Pd2B [Pnnm], -2.4% uniaxial strain along [010], other dimensions held | SCAN+rVV10 | calculated band gap: 0.00 eV
orthorhombic WNbB₂ [Amm2, #38] | M06-SX | calculated band gap: 0.00 eV
Ti3Cu4 [I4/mmm], -1.2% biaxial strain in the (001) plane | EAM (force field) (remark: doubtful: it relaxed to a cell whose proportions differ from the given one's by over 8%) | total energy per atom referenced to zero strain: 0.891 meV/atom | half-trace of the in-plane stress tensor (compression negative): -0.810 GPa
cubic RhCoMo₄ [F4̄3m, #216] | DFT (LDA) (remark: doubtful: it includes the strain energy of another functional's geometry) | formation energy: 0.47 eV per atom
FeV2Si2 [P4/mbm] | DFT-PBEsol | refractive index at 589 nm: 3.037 | refractive index at 193 nm: 2.239 | k at 193 nm: 1.839
monoclinic Nb₄Cr [C2/m, #12] | GAM | N(E) within ~0.2 eV of E_F: 1.263 states/eV per atom
trigonal TiHfS₄ [P3̄m1, #164] | rVV10 | volume: 21.2 Å³/atom
tetragonal Na₃FeO₄ (sodium ferrate(V)) [I4/mmm, #139] | hybrid DFT (HSE06) (remark: not the ground state) | volume: 13.3 Å³/atom
tetragonal HgBa₂Se₂F₂ [P4̄m2, #115] | WC | min. optical phonon freq. at Γ (imag. as negative): 46.40 cm⁻¹
orthorhombic In₂AuNi₂Cu [Cmmm, #65], +3% uniaxial strain along [001], other dimensions held | DFT-PBEsol | N(E) within ~0.2 eV of E_F: 0.611 states/eV per atom | total energy per atom referenced to zero strain: 8.260 meV/atom | uniaxial stress (tension positive): 5.350 GPa
trigonal MoTaSi₂C₄ [P3m1, #156], P3m1 order with 20% unlike pairs | N12-SX | N(E) within ~0.4 eV of E_F: 0.270 states/eV per atom
monoclinic Zr₅RuN₅ [C2/m, #12], +3% uniaxial strain along [100] | DFT (r2SCAN) | N(E) within ~0.4 eV of E_F: 0.505 states/eV per atom | uniaxial stress (tension positive): 5.629 GPa